{"formula": "nitrided SiO2 layer on (001)-oriented Si", "case": "Si atom (bonded to 4 O at 1.60 to 1.63 Å; bonded to the added O; 2.2 Å into the amorphous SiO2 from the interface) at an N dangling bond (backed by two Si) with O in place of the N (charge 0; 1.9 Å into the amorphous SiO2 from the interface) in a stack", "xc": "HSE06 ΔSCF", "remark": "atoms' shifts narrowly missed their lab check; one small model of the interface; the frozen core made Si's shifts 12% too large in test molecules; includes this model's interface dipole", "core-level Si 2p binding-energy shift (relative to the mean line inside the Si without the defect) [eV]": 3.86}